DFT results

formula	space group	case	theory	remark	log10 of the solubility in O atoms per host atom (100 °C)	log10 of the solubility in O atoms per host atom (400 °C)	log10 of the solubility in O atoms per host atom (800 °C)
dimolybdenum carbide	Pbcn	O_{i}, 1 bar O2 atmosphere, in the absence of compound formation	RPBE on rescaled r2SCAN geometries	not checked against measurements; the lowest interstitial has a host atom off its site, which may take a high barrier to reach; in the undisturbed crystal it would dissolve less, bind to vacancies more strongly and perhaps move faster	-7.6	-6.5	-5.8
molybdenum mononitride	Pnma	O_{i}, host N forced off its site and replaced there by O, exposed to 1 bar H2O + 1 bar H2, compound formation suppressed	PBEsol on rescaled r2SCAN geometries	not checked against measurements; the defect's cell may have distorted, which slightly raises its energy; the lowest interstitial has a host atom off its site, which may take a high barrier to reach; in the undisturbed crystal it would dissolve less, bind to vacancies much more strongly and perhaps move faster	-51.8	-29.6	-19.1